Simulation summary

1. breaking of the In-N bond in a cluster model of InN, In(OH)2(H2O)-NHIn(OH)2(H2O), on reaction with F⁻ in the aqueous phase, 3 further explicit waters, etchant at 1 mol/L, a path on which the metal first binds the new group: PBE0-D3(BJ)/SMD//B3LYP-D4 (remark: this method missed its lab check; includes the metal's uptake of water; the metal may hold too few waters; forms with a further bridge, which can be much lower, were left out) Gibbs free energy of the reactant complex relative to the separated reactants at 25 °C -7.1 kJ/mol, ΔG‡(TS1) vs. separated reactants (In–F formation, 25 °C) 16.7 kJ/mol, relative Gibbs energy ΔG of the intermediate (bond uncleaved, incoming non-water group bound to the metal, 25 °C, separated reactants as zero) -25.5 kJ/mol, relative free energy of TS2 at 25 °C (In-N cleavage, separated reactants taken as zero) 41.5 kJ/mol, relative Gibbs energy of the post-reaction complex (25 °C, separated reactants as zero) -7.6 kJ/mol
2. breaking of the Mo–O bond in the MoO3 model compound MoO2(OH)-OMoO2OH by the HO2⁻ ion (its O–O bond remaining unbroken) under aqueous conditions, 3 further explicit waters, etchant at 1 mol/L, a path on which the metal first binds the new group: r²SCAN-D4/SMD//B3LYP-D4 (remark: this method missed its lab check; includes the metal's uptake of water; the metal may hold too few waters; forms with a further bridge, which can be much lower, were left out) Gibbs free energy of the reactant complex relative to the separated reactants at 25 °C -100.4 kJ/mol, free energy of intermediate 1 (bond not yet cleaved, new ligand other than water bound to the metal) at 25 °C with respect to the separated reactants -89.8 kJ/mol, ΔG(separated reactants → TS2) at 25 °C (H transfer) -83.2 kJ/mol, ΔG(IM2) relative to isolated reactants (bond unbroken, new metal-bound group other than H₂O, T = 25 °C) -127.7 kJ/mol, relative Gibbs energy of the post-reaction complex (25 °C, separated reactants as zero) -101.3 kJ/mol
3. breaking of the Hf-O bond in a cluster model of HfO2, Hf(OH)3-OHf(OH)3, on reaction with OH⁻ in the aqueous phase, 1 further explicit water, etchant at 1 mol/L, hydrolysis: PBE0-D3(BJ)/SMD//B3LYP-D4 (remark: this method missed its lab check; includes the metal's uptake of water; the metal may hold too few waters; with so few waters the separated reactants lie too high, so the etchant seems too reactive; forms with a further bridge, which can be much lower, were left out) Gibbs free energy of the reactant complex relative to the separated reactants at 25 °C -87.9 kJ/mol, Gibbs free energy of activation for Hf–O bond cleavage at 25 °C relative to the separated reactants -39.5 kJ/mol, relative Gibbs energy of the post-reaction complex (25 °C, separated reactants as zero) -44.0 kJ/mol
4. Sn–O bond-breaking reaction of HCl with the Sn(CH3)(OH)2-OSn(OH)2CH3 cluster (Sn-oxo photoresist model) in water, 3 further explicit waters, etchant at 1 mol/L, its parts already together, a path on which the metal first binds the new group: ωB97M-V/C-PCM//B3LYP-D4 (remark: this method missed its lab check; includes the metal's uptake of water; the metal may hold too few waters; forms with a further bridge, which can be much lower, were left out) Gibbs free energy of the reactant complex relative to the separated reactants at 25 °C -44.0 kJ/mol, ΔG_TS1 referenced to the separate reactants (Sn–Cl bond making and H transfer, T = 25 °C) -8.8 kJ/mol, relative Gibbs energy ΔG of the intermediate (bond uncleaved, incoming non-water group bound to the metal, 25 °C, separated reactants as zero) -80.8 kJ/mol, relative Gibbs energy of the post-reaction complex (25 °C, separated reactants as zero) -65.1 kJ/mol
5. HF2⁻-mediated cleavage of the Si–O bond of Si(OH)2-O in cyclic Si(OH)2O(SiH2O), a molecular model of strained SiO2, in water, 3 further explicit waters, etchant at 1 mol/L, associative path: DLPNO-CCSD(T)/CBS//B3LYP-D4 plus ωB97M-V/SMD solvation (remark: this method missed its lab check) Gibbs free energy of the reactant complex relative to the separated reactants at 25 °C 11.8 kJ/mol, ΔG_TS1 referenced to the separate reactants (Si–F bond making and H transfer, T = 25 °C) 26.3 kJ/mol, G_rel of the intermediate (adduct, 25 °C, separated reactants as reference) -35.9 kJ/mol, Gibbs energy of the Si–O cleavage/H-transfer transition state TS2 at 25 °C relative to the reactants at infinite separation -34.2 kJ/mol, relative Gibbs energy of the post-reaction complex (25 °C, separated reactants as zero) -101.7 kJ/mol
6. aqueous Hf–N bond cleavage by H2O2 (O–O bond intact) in the Hf(OH)3-NHHf(OH)3 cluster model of an oxidized hafnium nitride surface, 3 further explicit waters, etchant at 1 mol/L, a path on which the metal first binds the new group: ωB97M-V/SMD//B3LYP-D4 (remark: this method missed its lab check; includes the metal's uptake of water; the metal may hold too few waters; forms with a further bridge, which can be much lower, were left out) Gibbs free energy of the reactant complex relative to the separated reactants at 25 °C -160.0 kJ/mol, ΔG_TS1 referenced to the separate reactants (Hf–O bond making and H transfer, T = 25 °C) -98.3 kJ/mol, free energy of intermediate 1 (bond not yet cleaved, new ligand other than water bound to the metal) at 25 °C with respect to the separated reactants -168.1 kJ/mol, ΔG(IM2) relative to isolated reactants (bond unbroken, new metal-bound group other than H₂O, T = 25 °C) -163.7 kJ/mol, relative Gibbs energy of the post-reaction complex (25 °C, separated reactants as zero) -237.4 kJ/mol
7. aqueous cleavage of the Si-N bond of Si(OPO(OH)2)(OH)2-NHSiH3 (a cluster model of nitride in phosphoric acid) by water (helped by H3PO4), 3 further explicit waters, etchant at 1 mol/L, associative path: ωB97M-V/C-PCM//B3LYP-D4 (remark: this method missed its lab check) Gibbs free energy of the reactant complex relative to the separated reactants at 25 °C 1.5 kJ/mol, ΔG‡(TS1) vs. separated reactants (Si–O formation, 25 °C) 23.6 kJ/mol, G(first intermediate, adduct) − G(separated reactants) at 25 °C 1.1 kJ/mol, ΔG(IM2) relative to isolated reactants (adduct, T = 25 °C) 3.6 kJ/mol, G(TS3, Si-N breaking) − ΣG(isolated reactants) at 25 °C 10.7 kJ/mol, relative Gibbs energy of the post-reaction complex (25 °C, separated reactants as zero) -65.2 kJ/mol
8. Ge-Ge bond cleavage by HF in the germanium cluster model GeF3-GeH3 in water, 3 further explicit waters, etchant at 1 mol/L, associative path: r²SCAN-D4/SMD//B3LYP-D4 (remark: this method missed its lab check) Gibbs free energy of the reactant complex relative to the separated reactants at 25 °C 30.1 kJ/mol, G_rel of the intermediate (adduct, 25 °C, separated reactants as reference) 6.9 kJ/mol, Gibbs energy of the second transition state relative to the separated reactants (Ge-O forms, Ge-Ge breaks and H transfer, 25 °C) 154.5 kJ/mol, relative Gibbs energy of the post-reaction complex (25 °C, separated reactants as zero) 11.6 kJ/mol
9. hydrolytic Si–N scission by liquid H2O in a Si(NH2)2F-NH2 cluster representing silicon nitride, 3 further explicit waters, in pure water, associative path: PBE0-D3(BJ)/SMD//B3LYP-D4 (remark: this method missed its lab check) Gibbs free energy of the reactant complex relative to the separated reactants at 25 °C 10.2 kJ/mol, ΔG‡(TS1) vs. separated reactants (Si–O formation, 25 °C) 40.1 kJ/mol, G(first intermediate, adduct) − G(separated reactants) at 25 °C 38.3 kJ/mol, free energy of the second transition state (3 hydrogen transfers) with respect to the isolated reactants at 25 °C 52.3 kJ/mol, ΔG(IM2) relative to isolated reactants (adduct, T = 25 °C) -27.7 kJ/mol, G(TS3, Si-N breaking) − ΣG(isolated reactants) at 25 °C -3.0 kJ/mol
10. Si(NH2)F2-NH2 + H3PO4 reaction in water (Si–N bond breaking, silicon nitride cluster model), 3 further explicit waters, etchant at 1 mol/L, associative path: LC-ωPBE-D3(BJ)/SMD//B3LYP-D4 (remark: this method missed its lab check) Gibbs free energy of the reactant complex relative to the separated reactants at 25 °C 20.0 kJ/mol, ΔG_TS1 referenced to the separate reactants (Si–O bond making and H transfer, T = 25 °C) 25.9 kJ/mol, G(first intermediate, adduct) − G(separated reactants) at 25 °C 22.2 kJ/mol, ΔG(IM2) relative to isolated reactants (adduct, T = 25 °C) -34.3 kJ/mol, ΔG(separated reactants → adduct IM3) at 25 °C -37.8 kJ/mol, G(TS3, H transfer) − G(isolated reactants) at 25 °C -22.7 kJ/mol
11. aqueous Si–N bond cleavage in Si(NH2)3-NHSiF3 (Si3N4 cluster model) by H2O with the assistance of H3PO4, 3 further explicit waters, etchant at 1 mol/L, associative path: r²SCAN-D4/SMD//B3LYP-D4 (remark: this method missed its lab check) Gibbs free energy of the reactant complex relative to the separated reactants at 25 °C -10.4 kJ/mol, ΔG‡(TS1) vs. separated reactants (Si–O formation, 25 °C) 9.7 kJ/mol, G(first intermediate, adduct) − G(separated reactants) at 25 °C -18.6 kJ/mol, ΔG(IM2) relative to isolated reactants (adduct, T = 25 °C) -21.6 kJ/mol, ΔG(separated reactants → adduct IM3) at 25 °C -53.9 kJ/mol, ΔG for forming the fourth intermediate, an adduct, from the isolated reactants at 25 °C -14.4 kJ/mol
12. hydrolytic Si–N scission by liquid H2O in a Si(NH2)2(OH)-N(SiH3)2 cluster representing silicon nitride, 3 further explicit waters, in pure water, associative path: LC-ωPBE-D3(BJ)/SMD//B3LYP-D4 (remark: this method missed its lab check) Gibbs free energy of the reactant complex relative to the separated reactants at 25 °C 13.6 kJ/mol, Gibbs free energy of the first transition state (Si-O bond formation and 2 H transfers) relative to the separated reactants at 25 °C 55.9 kJ/mol, G_rel of the intermediate (adduct, 25 °C, separated reactants as reference) 4.5 kJ/mol, G(TS2) − ΣG(isolated reactants) for Si–N bond breaking with 2 H transfers at 25 °C 54.2 kJ/mol, relative Gibbs energy of the post-reaction complex (25 °C, separated reactants as zero) -42.0 kJ/mol